DFT results

Hf2Mn3Ga in P63/mmc; SevenNet-l3i5 (machine-learned potential); bulk modulus: 158 GPa